When MgZr2O5 (Cmcm) is calculated with DFT-r2SCAN, the depth of the hole polaron level is 2.30 eV, the self-trapping energy of the hole polaron is 0.77 eV and the O-site self-trapped hole (STH) level above the valence band edge is 2.30 eV.
We ran DFT-r2SCAN on AgNb3O8 (P2_1/c) and found that its bulk modulus is 121 GPa.
We ran DFT-HSE06 on Cu2MoO4 (P-1) and found that its calculated direct band gap is 1.58 eV and its calculated electronic band gap E_g with SOC included is 1.39 eV.
When Bi3InS6 (R3m) is calculated with r2SCAN+rVV10, the mass per unit volume is 6.16 g/cc, the energy above the lowest-energy combination of other phases is 42 meV/atom and the cohesive energy E_c is 3.37 eV atom⁻¹.
When a (100) slab of pyrite-type CdSe2 is calculated with r2SCAN+rVV10, the surface energy σ is 0.41 J/m².
When a (001) slab of Ba9In4 (I4/m) is calculated with DFT-r2SCAN (remark: on (001), N next to Ba, H to Ba and In), the NH3 dissociation barrier starting from the gas-phase molecule at the r2SCAN level is 0.12 eV, the activation barrier E_a for NH3(ads) dissociation calculated with the r2SCAN functional is 0.69 eV, the transition-state (TS) energy for NH3 splitting at the r2SCAN level is 0.116 eV and the r2SCAN energy of NH3 fragments coadsorbed on neighboring sites is -1.72 eV.
We ran r2SCAN+rVV10 on NbRhGe (Pnma) and found that its V/N is 15.3 Å³/atom.
We ran DFT (LDA) on Cu7Ge (Fm-3m) and found that its formation energy per atom is -0.01 eV atom⁻¹.